[r2SCAN+U] Cr3O8 (space group P-1), element: Cr: field gradient Vzz at Cr = -5.90 10²¹ V/m², asymmetry η of the gradient at Cr = 0.32, quadrupole coupling of ⁵³Cr = 21.41 MHz, quadrupole resonance frequency of ⁵³Cr = 10.89 MHz